Computed values

hexagonal LuH3, neutral point defect V_H (next to 6 H and 3 Lu), H-rich environment, 24 atoms per supercell / DFT-LDA (remark: doubtful: it includes the strain energy of another functional's geometry) / formation energy E_f: 1.4 eV
Na2CaZn2O4 (#12), neutral point defect V_O (next to 1 Zn), vs. pure elements, 27 atoms/cell / HSE06 hybrid DFT (remark: doubtful: it includes the strain energy of another functional's geometry) / formation energy E_f: 4.4 eV
In2GaAl3P6 (Pm), neutral In interstitial, 24-atom cell, from the pure elements / DFT-LDA / formation energy E_f: 3.6 eV
IrPt4Pd3 (#12), neutral point defect V_Pd (next to 4 Pd and 8 Pt), vs. pure elements, 32 atoms/cell / r2SCAN meta-GGA / formation energy E_f: 1.0 eV